Computed values

rev-vdW-DF2 on r2SCAN+rVV10 geometries predicts that the reaction Al-N + HBr → Al-Br + H-N of one molecule with one Al-N bond in AlN in non-crystalline form (one scissile bond of 1.84 Å chosen for a low-energy transition state and product, 4 N around the attacked Al, 3 Al around the leaving N at 104° and 120° to the scissile bond) (remark: the same calculation in r2SCAN+rVV10 missed its lab check on reaction energies; a learned potential made the glass; other bonds change too; the search is unsure in glasses with a metal; the molecule falls apart with no barrier; the attacked bond doesn't fully break) has a reaction energy relative to the gas-phase molecule and the pristine glass (negative = exothermic) of -0.66 eV. optB88-vdW//rev-vdW-DF2 predicts that the splitting of surface-bound C2H6 into 2 surface-bound CH3 fragments on aluminum-terminated Al3Ta(110) (remark: not checked against measurements) has a reaction energy relative to isolated adsorbed species, without coadsorbate interactions of 0.09 eV. optB88-vdW//rev-vdW-DF2 predicts that the reaction Al(CH3)2ClF* + RhF5* → Rh(CH3)F5* + Al(CH3)ClF* on Al/Rh-terminated RhAl(110) (remark: this method puts whole depositions too far uphill) has a reaction energy relative to isolated adsorbed species, without coadsorbate interactions of 0.97 eV. RPBE//rev-vdW-DF2 predicts that the reaction SiI4* → SiI3* + I* on Si-terminated NbSi2(10-12) (remark: not checked against measurements) has a reaction energy relative to isolated adsorbed species, without coadsorbate interactions of -1.37 eV. optB88-vdW//rev-vdW-DF2 gives the surface reaction CH3OH_ads → CH3O_ads + H_ads on Rh(111) with 9.9 × 10¹⁴ cm⁻² of preadsorbed CO (surface cell area 1.01 nm²) (remark: not checked against measurements) a reaction energy relative to isolated adsorbed species, without coadsorbate interactions of 0.42 eV. optB88-vdW//rev-vdW-DF2 predicts that the reaction HCl* + O* → OH* + Cl* on Mo(110) (remark: not checked against measurements) has a reaction energy relative to isolated adsorbed species, without coadsorbate interactions of -1.35 eV. rev-vdW-DF2 predicts that the reaction Ti(Cp)* + H* → Ti* + CpH* on Al-terminated γ-TiAl(110) (remark: this method puts whole depositions too far uphill) has a reaction energy relative to isolated adsorbed species, without coadsorbate interactions of 2.70 eV. RPBE//rev-vdW-DF2 gives B2* → 2 B* on the Al-terminated (110) surface of Al3Ti (remark: not checked against measurements; the surface itself rearranges) a reaction energy relative to isolated adsorbed species, without coadsorbate interactions of 2.05 eV. RPBE//rev-vdW-DF2 predicts that the CHCCC* fragmentation step giving CHC* + C2* on an Ru(0001) slab (remark: not checked against measurements) has a reaction energy relative to isolated adsorbed species, without coadsorbate interactions of -0.18 eV. HSE06-D3(BJ)//r2SCAN+rVV10 predicts that the reaction H* + H* → H2(g) (recombinative desorption) at two bonded surface atoms (Si-H and Ge-H) on hydrogen-covered silicon (110) surface (1.25 nm² surface cell) (remark: not checked against measurements; other bonds change too; the surface rearranged as it relaxed) has a reaction energy to the separated products of 1.85 eV, a ΔE_rxn (adsorbed products, before desorption) of 1.76 eV and an energy required to desorb the gaseous product of 0.09 eV. ωB97M-V//r2SCAN+rVV10 predicts that the reaction SnCl4 → SnCl3* + Cl* on dried a-SiO2 with strained, exposed Si sites and 1.4 free OH/nm² (1.45 nm² supercell) (remark: not checked against measurements; one patch of a glass that a learned potential made; the slab has a lower form) has a ΔE, separated reactants → adsorbed products of -1.32 eV. r2SCAN+rVV10 predicts that the reaction O-[C4H12NSi]* + HfCp2Me2 → O-Hf(C5H5)2Me* + [C4H12NSi]Me (HfCp2Me2 = bis(cyclopentadienyl)dimethylhafnium) at a full inhibitor layer of bis(dimethylamino)dimethylsilane (bound by SiMe2(NMe2)2 + H* → SiC4H12N* + C2H7N; 1.7 per nm²), less one molecule per cell, on a-HfO2 with an OH site density of 6.7 sites/nm² (1.19 nm² supercell) (remark: not checked against measurements; one patch of a glass that a learned potential made; other bonds change too) has a ΔE, separated reactants → adsorbed products of -0.94 eV and a ΔE_r for non-interacting reactants going to non-interacting products of -0.22 eV.